Simulation summary

When Hf0.5Zr0.5O2 (Pca2₁) doped with C at 12.5% of the cation sublattice (stress-free, one quasi-random Hf14Zr14C4O64 cell) is calculated with r²SCAN+rVV10, the average QTAIM atomic charge of C is 2.37 e, the average QTAIM atomic charge of Hf is 2.72 e, the average QTAIM atomic charge of Zr is 2.67 e and the average QTAIM atomic charge of O is -1.33 e.
We ran r²SCAN+rVV10 on Hf0.5Zr0.5O2 (Pca2₁) doped with C at 6.25% of the cation sublattice (stress-free, one quasi-random Hf15Zr15C2O64 cell) and found that its average QTAIM atomic charge of C is 2.36 e, its average QTAIM atomic charge of Hf is 2.73 e, its average QTAIM atomic charge of Zr is 2.68 e and its average QTAIM atomic charge of O is -1.34 e.